Computed values

DFT-PBEsol predicts that Pb2ZrTiO6 (PZT 50/50) [I4/m] has a formation energy of -2.48 eV atom⁻¹. DFT-PBE predicts that Fe2PCl [P-4m2] has a formation energy of 0.10 eV atom⁻¹. DFT-PBE gives Sr2TiBiO6 [P4/mmm] a formation energy of -2.37 eV atom⁻¹. PBEsol+D3(BJ) predicts that Al4PAsSb2 [Pm] (remark: doubtful: it includes the strain energy of another functional's geometry) has a formation energy of -0.19 eV atom⁻¹.